Computed values

* bare Pd(111) surface, ordered monolayer of the phosphonic acid C6H7O3P (R-PO(OH)2 → RPO3H* + ½ H2, R = phenyl), 5.09 molecules per square nanometre, with 2 in the computational cell: rev-vdW-DF2 (remark: not checked against measurements; r2SCAN+rVV10's magnetism here may be an artefact) bare-substrate work function 5.57 eV
* bare Al(111) surface, ordered monolayer of the amine C18H39N (R-NH2 → RNH2*, R = octadecyl), 3.63 molecules per square nanometre, with 1 in the computational cell: r²SCAN+rVV10 on rev-vdW-DF2 geometries (remark: not checked against measurements) bare-substrate work function 4.17 eV
* bare Pt(111), ordered monolayer of the amine C6H7N (R-NH2 → RNH2*, R = phenyl), 4.28 molecules per nm², 2 per cell: optB88-vdW on rev-vdW-DF2 geometries (remark: not checked against measurements; noisy by about 0.05 eV) bare-substrate work function 5.99 eV
* bare Ta(110) surface, ordered monolayer of the alcohol C18H38O (R-OH → RO* + ½ H2, R = octadecyl), 3.72 molecules per square nanometre, with 2 in the computational cell: optB88-vdW on rev-vdW-DF2 geometries (remark: not checked against measurements; noisy by about 0.05 eV) bare-substrate work function 4.99 eV